First-principles data

## formation of GeH3SiCl3 from SiHCl3 and GeH2 via gas-phase insertion
ωB97X-D3(BJ) results
d(Si–H) of the broken bond in the product: 3.19 Å
MBO of the broken Si–H bond in the product: 0.00
new Si–Ge bond length in the product: 2.35 Å
Mayer bond order (MBO) of the newly formed Si–Ge bond in the product: 0.97
new Ge–H bond length in the product: 1.53 Å
Mayer bond order (MBO) of the newly formed Ge–H bond in the product: 0.95

## second transition state in the aqueous oxidation of the Si-H bond of Si(SiH3)2F-H (a cluster model of silicon) by H2O2 with HCl, 3 further explicit waters, etchant at 1 mol/L, its parts already together, multistep oxidation; at this point: H-O forms, Si-H breaks and O-O breaks
B3LYP-D4/C-PCM results
internuclear distance of the scissile Si–H bond to the leaving group: 1.553 Å
imaginary-mode frequency ν_i (magnitude): 587 1/cm